First-principles data

formula; symmetry; case; theory; result
RhY2Si2; -; (100)-oriented slab, about 13 Å thick (on the ordered crystal's own axes); GGA-PBEsol; "length of lattice vector a 4.403 angstrom; length of lattice vector b 6.504 angstrom; mean nearest-neighbour distance 2.651 angstrom; thickness between the outermost atoms 11.94 angstrom"
orthorhombic ordered ScAs0.25Sb0.75; #65; Ge_As defect, 1 in 4; HSE; near-Fermi-level density of states (DOS, window half-width ≈ 0.4 eV) 0.132 states/eV per atom
tetragonal InMgCa; #139; Cd_Mg defect, 1 in 10; r2SCAN+SOC; near-Fermi-level density of states (DOS, window half-width ≈ 0.4 eV) 0.560 states/eV per atom
trigonal Sn4CuAuNi2; #164; -; r²SCAN; near-Fermi-level density of states (DOS, window half-width ≈ 0.2 eV) 0.403 states/eV per atom